* Zr₂CrZn (P4/mmm, tetragonal), Ti substituting for Cr (Ti_Cr), 1 in every 8 substituted: r2SCAN meta-GGA (remark: doubtful) density of states within about 0.4 eV of the Fermi energy 0.771 states/eV per atom, spin polarization near the Fermi level -23.78 %, net spin magnetic moment per cell 10.22 Bohr magnetons, largest atomic spin magnetic moment 2.974 Bohr magnetons
* Li2IrCl6 (R-3): PBEsol+SOC density of states within about 0.4 eV of the Fermi energy 0.402 states/eV per atom, largest atomic spin magnetic moment 0.173 Bohr magnetons, maximum absolute m_orb over all atomic sites 0.295 Bohr magnetons
* BaAg₂Ge₂ (Fmmm, orthorhombic): DFT (PBEsol) density of states within about 0.4 eV of the Fermi energy 0.380 states/eV per atom, Hill shear modulus 35.95 GPa, Young's modulus (Voigt–Reuss–Hill average) 91.89 GPa, Poisson's ratio (Hill) 0.278, vL (polycrystal) 3.952 km s⁻¹, speed of sound (shear waves, polycrystal) 2.192 km s⁻¹
* 1T'-TaTe2 (C2/m), La substituting for Ta (site 2 of 2), 11.1% La: rVV10 (remark: doubtful: the cells may differ in a second way, such as a distortion that only some of them made, so their differences needn't come from the stated change) density of states within about 0.4 eV of the Fermi energy 0.501 states/eV per atom